DFT results

compound, space group, theory, result
Be₂GeSiAs₂P₂, P1, r2SCAN, average distance from As to its 4 nearest neighbors 2.322 Å
RbCsAu4AsP, F222, r2SCAN, average distance from As to its 4 nearest neighbors 2.443 Å
InAl3As3P, Pm, r2SCAN, average distance from As to its 4 nearest neighbors 2.498 Å; average distance from P to its 4 nearest neighbors 2.434 Å
Cd2Ge2PBi2As, C2, PBEsol, average distance from As to its 4 nearest neighbors 2.587 Å; average distance from Bi to its 4 nearest neighbors 2.788 Å
In4Al4N2As5P, Cm, r2SCAN, average distance from As to its 4 nearest neighbors 2.517 Å; average distance from P to its 4 nearest neighbors 2.470 Å
Ga₆AsP₄Sb, P1, HSE06, average distance from As to its 4 nearest neighbors 2.456 Å
In₈Ga₂As₃PSb₆, Pm, r2SCAN, average distance from As to its 4 nearest neighbors 2.683 Å; average distance from P to its 4 nearest neighbors 2.624 Å
B₁₀N₈AsP, C222, HSE06, average distance from As to its 4 nearest neighbors 1.911 Å
Ga₈N₂As₃PSb₂, C2, HSE06, average distance from As to its 4 nearest neighbors 2.453 Å; average distance from P to its 4 nearest neighbors 2.388 Å
Al₄CdSbAsP₂Se, Pm, HSE06, average distance from As to its 4 nearest neighbors 2.483 Å; average distance from P to its 4 nearest neighbors 2.413 Å
In₁₀N₂As₅PSb₂, Pm, PBEsol, average distance from As to its 4 nearest neighbors 2.606 Å; average distance from P to its 4 nearest neighbors 2.549 Å
ordered ZnAs₁.₇₅P₀.₂₅, P1, r2SCAN, average distance from As to its 4 nearest neighbors 2.437 Å
In₈Ga₂AsP₃Sb₆, Pm, r2SCAN, average distance from As to its 4 nearest neighbors 2.680 Å; average distance from P to its 4 nearest neighbors 2.622 Å
Mg₂KCsSbAs, Imm2, HSE06, average distance from As to its 4 nearest neighbors 2.727 Å
Ni₄TiZrHfAs₄, Pm, r2SCAN, average distance from As to its 4 nearest neighbors 2.407 Å
Pb₂Mg₂Cs₄As₃P, Fmm2, r2SCAN, average distance from As to its 4 nearest neighbors 2.908 Å
Mg₂Ge₂Sb₃As, C2, HSE06, average distance from As to its 4 nearest neighbors 2.544 Å; average distance from Sb to its 4 nearest neighbors 2.729 Å
Al₄In₈P₆SbAs₅, Cm, r2SCAN, average distance from As to its 4 nearest neighbors 2.582 Å; average distance from Sb to its 4 nearest neighbors 2.729 Å